| compound | symmetry | method | result |
|---|---|---|---|
| CuAl2PN4 | I-42m | r2SCAN | density ρ 4.26 g/cm³; energy relative to the most stable decomposition products -46 meV atom⁻¹; cohesive energy (E<sub>coh</sub>) 5.21 eV atom⁻¹ |
| Cr2 Ni2 Se5 | C2/m, #12 | r2SCAN+rVV10 | atomic volume 18.0 Å³ per atom |
| FeIrPd2 | P4/mmm | r2SCAN | magnetization M 0.00 μ_B/atom |
| K3 Nb2 O9 Os1 | P6<sub>3</sub>/mmc, #194 | r2SCAN | density ρ 5.49 g/cm³; energy relative to the most stable decomposition products 12 meV atom⁻¹; cohesive energy (E<sub>coh</sub>) 5.61 eV atom⁻¹ |
| SnV2O5 | C2/c | r2SCAN+U | magnetization M 0.00 μ_B/atom |
| B3 Ni1 Ti2 | P-3m1, #164 | r2SCAN | density ρ 5.27 g/cm³; energy relative to the most stable decomposition products 167 meV atom⁻¹; cohesive energy (E<sub>coh</sub>) 6.21 eV atom⁻¹; total density of states (TDOS) at E<sub>F</sub> 0.31 per eV per atom |
| Ba7 Gd6 Ni1 Te12 | R-3, #148 | r2SCAN | magnetization M 0.00 μ_B/atom |
| In1 Si1 Te3 | R-3, #148 | r2SCAN+rVV10 | G 15 GPa; Young's modulus (Y) 39 GPa |
| InGe3N5 | Cc | r2SCAN | density ρ 5.65 g/cm³; energy relative to the most stable decomposition products 133 meV atom⁻¹; cohesive energy (E<sub>coh</sub>) 4.24 eV atom⁻¹ |
| Ni1 O5 Sc2 | C2/c, #15 | r2SCAN+U | formation enthalpy -2.60 eV atom⁻¹ |
| Mg2 Mn1 N4 W1 | P-1, #2 | r2SCAN | calculated band gap 0.00 eV |
| Bi1 O6 Ti2 | P-1, #2 | r2SCAN+rVV10 | calculated band gap 1.73 eV |
| As3 Ca3 La1 | R3c, #161 | r2SCAN+rVV10 | G 32 GPa; Young's modulus (Y) 80 GPa |
| C1 Cs4 I3 | R-3m, #166 | HSE06 | calculated band gap 3.28 eV |
| As2 Po1 Se2 | R-3m, #166 | r2SCAN+D4 | bulk modulus 32 GPa |
| Al4 Pt5 Rh2 Y1 | I4/mmm, #139 | r2SCAN | density ρ 12.75 g/cm³; energy relative to the most stable decomposition products 6 meV atom⁻¹; cohesive energy (E<sub>coh</sub>) 5.96 eV atom⁻¹; total density of states (TDOS) at E<sub>F</sub> 0.17 per eV per atom |